Calculations on a neutral Te vacancy (site 5 of 5) in Sb6STe8 in Cm (30-atom cell, from the pure elements) with rVV10 yield a defect formation energy of 1.50 eV. With SevenNet-l3i5 (machine-learned potential), we obtain for a neutral Ca vacancy (13-fold site) in Ca2Pd3Sn2 in R3m (28-atom cell, from the pure elements) (remark: doubtful: the cell, or its vacuum, may be too small for this result) a defect formation energy of 1.49 eV. Calculations on the point defect Ba$_{\mathrm{Si}}^{0}$ in trigonal BaSi$_{2}$ in P$\bar{3}$m1, trigonal (54-atom cell, Si-rich) with GGA-PBEsol yield a defect formation energy of 4.09 eV. With PET-OMAD-S (machine-learned potential), we obtain for a neutral Sr vacancy in SrCa3Ag4 in Pmm2 (32-atom cell, from the pure elements) a defect formation energy of 2.01 eV. With PET-MAD-S 1.6 (machine-learned potential), we obtain for the point defect Va$_{\mathrm{Al}}^{0}$ (5-fold site) in Al$_{3}$ZnAg$_{4}$La$_{2}$ in C222, orthorhombic (30-atom cell, from the pure elements) a defect formation energy of 1.26 eV. With r²SCAN, we obtain for the point defect Va$_{\mathrm{Ba}}^{0}$ (next to 2 Br, 2 Sb and 2 Se) in Ba$_{4}$SbSe$_{2}$Br in I4/mmm, tetragonal (32-atom cell, from the pure elements) (remark: doubtful: it includes the strain energy of another functional's geometry) a defect formation energy of 4.29 eV. With HSE, we obtain for the point defect N$_{\mathrm{i}}^{0}$ in CuAu$_{2}$ in P$\bar{6}$2m, hexagonal (27-atom cell, Au-rich) (remark: doubtful: it includes the strain energy of another functional's geometry) a defect formation energy of 3.74 eV. Calculations on the point defect Va$_{\mathrm{In}}^{0}$ in Ga$_{2}$CuInO$_{4}$ in C2/m, monoclinic (32-atom cell, from the pure elements) with GGA-PBEsol yield a defect formation energy of 0.47 eV. Calculations on the point defect Va$_{\mathrm{V}}^{0}$ in AuV in P4/nmm, tetragonal (32-atom cell, V-rich) with SevenNet-0 (machine-learned potential) (remark: doubtful: it relaxed to a cell whose proportions differ from the given one's by over 8%) yield a defect formation energy of 1.61 eV. Calculations on the point defect Va$_{\mathrm{S}}^{0}$ in Al$_{2}$AgLiS$_{4}$ in I$\bar{4}$2m, tetragonal (40-atom cell, from the pure elements) with r²SCAN yield a defect formation energy of 3.41 eV. With r²SCAN, we obtain for the point defect Na$_{\mathrm{Li}}^{0}$ in ordered Na$_{0.5}$Li$_{0.5}$BeP in P$\bar{3}$m1, trigonal (54-atom cell, from the pure elements) a defect formation energy of 0.41 eV. With DFT-LDA, we obtain for the point defect Va$_{\mathrm{Ga}}^{0}$ (site 2 of 3) in ordered In$_{0.4}$Ga$_{0.6}$P$_{0.8}$As$_{0.2}$ in Cm, monoclinic (30-atom cell, from the pure elements) (remark: doubtful: it includes the strain energy of another functional's geometry) a defect formation energy of 4.27 eV. With PBEsol+D3(BJ), we obtain for a neutral K vacancy (next to 2 F and 4 H) in K4H3F in I4/mmm (32-atom cell, from the pure elements) (remark: doubtful: it includes the strain energy of another functional's geometry) a defect formation energy of 3.49 eV. Calculations on the point defect Mg$_{\mathrm{Zn}}^{0}$ (site 3 of 3) in ordered Mg$_{0.25}$Zn$_{0.75}$S$_{0.5}$Se$_{0.5}$ in Pm, monoclinic (32-atom cell, from the pure elements) with PET-OMAD-S+D3(BJ) (machine-learned potential) yield a defect formation energy of -1.19 eV. Calculations on the point defect Va$_{\mathrm{Al}}^{0}$ (site 2 of 6) in Al$_{6}$CuRu$_{3}$ in Amm2, orthorhombic (30-atom cell, from the pure elements) with AM05 (remark: doubtful: it includes the strain energy of another functional's geometry) yield a defect formation energy of 1.79 eV. Calculations on a neutral Al vacancy (9-fold site) in CoAl5 in I4/mcm (24-atom cell, Al-rich) with r²SCAN+rVV10 yield a defect formation energy of 1.24 eV. With BLYP, we obtain for the point defect N$_{\mathrm{i}}^{0}$ in La$_{2}$NTe in Cccm, orthorhombic (32-atom cell, from the pure elements) (remark: doubtful: it includes the strain energy of another functional's geometry) a defect formation energy of -3.15 eV. With GGA-PBEsol, we obtain for the point defect He$_{\mathrm{i}}^{0}$ in Pd$_{3}$Mn in P6$_{3}$/mmc, hexagonal (24-atom cell, Pd-rich) a defect formation energy of 3.64 eV. Calculations on the point defect Va$_{\mathrm{V}}^{0}$ in V$_{2}$U in Fd$\bar{3}$m, cubic (24-atom cell, V-rich) with HSE (remark: doubtful: it includes the strain energy of another functional's geometry) yield a defect formation energy of -0.96 eV. With SevenNet-l3i5 (machine-learned potential), we obtain for the point defect Va$_{\mathrm{Sb}}^{0}$ (site 1 of 3) in AgPd$_{3}$Ca$_{2}$Sb$_{4}$ in P$\bar{4}$m2, tetragonal (30-atom cell, from the pure elements) a defect formation energy of 0.80 eV. With r²SCAN+rVV10, we obtain for the point defect N$_{\mathrm{i}}^{0}$ in CuZrSc$_{4}$ in P4/mmm, tetragonal (24-atom cell, from the pure elements) a defect formation energy of -4.32 eV. With DFT-LDA, we obtain for the point defect Va$_{\mathrm{Mg}}^{0}$ in Cu$_{2}$LaMgSi$_{2}$ in C2/m, monoclinic (24-atom cell, from the pure elements) (remark: doubtful: it includes the strain energy of another functional's geometry) a defect formation energy of 2.05 eV. With DFT-LDA, we obtain for the point defect H$_{\mathrm{i}}^{0}$ in La$_{5}$GeSe$_{4}$ in I4/m, tetragonal (30-atom cell, from the pure elements) (remark: doubtful: it includes the strain energy of another functional's geometry) a defect formation energy of -0.13 eV. With GGA-PBEsol, we obtain for the point defect Li$_{\mathrm{i}}^{0}$ in ZnBaO$_{2}$ in Cmcm, orthorhombic (32-atom cell, from the pure elements) a defect formation energy of 1.48 eV. Calculations on the point defect As$_{\mathrm{Ga}}^{0}$ (site 3 of 6) in AlGa$_{6}$As$_{6}$Sb in R3m, rhombohedral (42-atom cell, from the pure elements) with DFT-LDA (remark: doubtful: it includes the strain energy of another functional's geometry) yield a defect formation energy of 1.95 eV. With GGA-PBEsol, we obtain for the point defect Va$_{\mathrm{Ti}}^{0}$ (next to 8 Ni and 6 Ti) in Ni$_{2}$MoTi$_{3}$ in P4/mmm, tetragonal (24-atom cell, from the pure elements) a defect formation energy of 2.51 eV. Calculations on Cu_i (q = 0) in K2ZnTe2 in C2/c (30-atom cell, from the pure elements) with vdW-DF-C09 (remark: doubtful: it includes the strain energy of another functional's geometry) yield a defect formation energy of 2.30 eV. Calculations on the point defect S$_{\mathrm{i}}^{0}$ in SnPb$_{4}$S$_{5}$ in C2/m, monoclinic (30-atom cell, from the pure elements) with rVV10 yield a defect formation energy of 1.27 eV. With r²SCAN+D3(BJ), we obtain for the point defect Va$_{\mathrm{N}}^{0}$ (next to 2 S) in VS$_{2}$N$_{3}$Cl$_{2}$ in P$\bar{1}$, triclinic (32-atom cell, from the pure elements) a defect formation energy of -0.30 eV. Calculations on the point defect Se$_{\mathrm{Cd}}^{0}$ (site 5 of 6) in ordered CdSe$_{0.875}$Te$_{0.125}$ in Pm, monoclinic (32-atom cell, from the pure elements) with vdW-DF-cx (remark: doubtful: it includes the strain energy of another functional's geometry) yield a defect formation energy of 2.65 eV. With DFT-LDA, we obtain for a neutral As vacancy (site 1 of 4) in Ga7P3As4 in Imm2 (28-atom cell, from the pure elements) (remark: doubtful: it includes the strain energy of another functional's geometry) a defect formation energy of 3.30 eV. With r²SCAN+D3(BJ), we obtain for the point defect Ti$_{\mathrm{Pd}}^{0}$ in Cu$_{2}$PdTi$_{2}$ in P4/nmm, tetragonal (40-atom cell, from the pure elements) a defect formation energy of 2.04 eV.